* ZrO2 (No. 11): r2SCAN density 5.77 g/cm³, energy above competing phases 20 meV/atom, cohesive energy 7.51 eV/atom; vs measured: ZrO2 (baddeleyite, P21/c): density 5.89 g/cm³; ZrO2 (monoclinic, P21/c): cohesive energy 7.562 eV per atom (0 K)
* D019 Fe3Ga: r2SCAN density 8.07 g/cm³, energy above competing phases 38 meV/atom, cohesive energy 4.30 eV/atom, states at Fermi level 0.49 per eV per atom
* antiperovskite Fe3InN (Pm-3m): r2SCAN magnetic moment 1.26 μB per atom
* Al3Mo8N16 (No. 10), (10-1) facet: r2SCAN work function 5.47 eV
* Ra2Ba2O(O2)3 (No. 51): r2SCAN+rVV10 magnetic moment 0.00 μB per atom
* Y4C4Te (No. 2), (11-1) facet: r2SCAN+rVV10 work function 2.73 eV
* CaPbCdF6 (P-3m1): G₀W₀@r2SCAN (with r2SCAN's spin-orbit coupling added) calculated least direct gap by G0W0 with spin-orbit coupling 6.94 eV, calculated excess of the least direct gap over the band gap by G0W0 with spin-orbit coupling 1.05 eV
* MgCr3N4 (No. 221): r2SCAN volume 8.9 Å³ per atom
* ZnAlON (No. 76): HSE06 calculated band gap 3.41 eV
* pyrite-type MgSe2: r2SCAN+rVV10 binding energy of a hydrogen-like donor 111.9 meV, orbital radius of a hydrogen-like donor 6.5 Å, static permittivity that screens a point charge 9.9
* In31NbSe32 (No. 160), (10-14) facet: r2SCAN+rVV10 surface energy 0.42 J/m²
* anatase TiO2 (I41/amd): r2SCAN shear modulus 62 GPa, Young's modulus 168 GPa; vs measured: TiO2 (phase not stated): shear modulus 111.5 GPa (ceramic, pore-free), Young's modulus 283 GPa (298 K, isotropic average from single-crystal elastic constants)
* Li2Cd2S3 (No. 166): an optimally tuned hybrid (PBE-based) tuned share of exact exchange at short range 23.7 %, spread of the Wannier function that it's tuned on 2.92 Å²
* LiAgCl2 (No. 166), (10-11) facet: r2SCAN surface energy 0.28 J/m²
* PdCu3N (Pm-3m), (100) surface: r2SCAN (remark: on the PdCu side of (100), next to Cu and Pd) barrier to splitting adsorbed CO2 in r2SCAN 1.26 eV, barrier to splitting gaseous CO2 in r2SCAN 0.63 eV, energy of CO2's fragments side by side in r2SCAN 0.58 eV, transition-state energy for splitting CO2 in r2SCAN 0.63 eV
* Hf4CuAu3 (No. 25), (100) facet: PBEsol surface energy 1.76 J/m²
* Se2S (No. 5), (201) facet: r2SCAN+rVV10 surface energy 0.24 J/m²
* Ni(IO3)2 (No. 143): r2SCAN volume 14.2 Å³ per atom
* Sr3PtZr2O9 (No. 14): HSE06 calculated least direct gap 4.05 eV
* NH4Cd2ClF4 (No. 59): r2SCAN bulk modulus 55 GPa
* Li2MnHfO4 (No. 91): r2SCAN+U formation energy -2.79 eV per atom
* Sr2ZrTiN4 (No. 99), (101) facet: r2SCAN surface energy 1.32 J/m²
* Rb2Sn2O3 (R-3m): the study of doping limits (r2SCAN+rVV10, against HSE06's band edges) p-type doping limit above the valence-band top -1.08 eV, n-type doping limit below the conduction-band bottom -0.16 eV
* BaAcSiO3N (No. 62), (210) facet: r2SCAN surface energy 0.94 J/m²
* SrCdB2O5 (No. 15): r2SCAN static dielectric constant 8.9
* Ag4CuAl2F12 (No. 2): r2SCAN+rVV10 (remark: the magnetic order is undecided) magnetic moment 0.00 μB per atom
* Ba3BeO4 (No. 167): r2SCAN+rVV10 formation energy -2.92 eV per atom
* HfGe7O16 (No. 69): r2SCAN formation energy -2.01 eV per atom
* La2SnO2 (No. 139): r2SCAN density 5.94 g/cm³, energy above competing phases -10 meV/atom, cohesive energy 6.10 eV/atom, states at Fermi level 0.31 per eV per atom
* LiY2AsO6 (No. 14), (11-2) facet: r2SCAN surface energy 1.28 J/m²
* KYPt4 (No. 191): r2SCAN density 10.75 g/cm³, energy above competing phases 119 meV/atom, cohesive energy 5.27 eV/atom, states at Fermi level 0.16 per eV per atom
* Ir3CuGa6 (No. 156): r2SCAN formation energy -0.38 eV per atom